First-principles data

| Crystal | Symmetry | System | Method | Remark | Result | experiment |
|---|---|---|---|---|---|---|
| tetragonal CaTiO3 | - | -1.2% (001) biaxial strain | GLLB-SC | - | theoretical E_gap 4.51 eV | unstrained CaTiO3 (perovskite): band gap 3.5 eV (approximate value) |
| Li2CdPd | #225 | - | GGA-PBE | doubtful | average band velocity magnitude at EF 8.772 10⁵ m/s | - |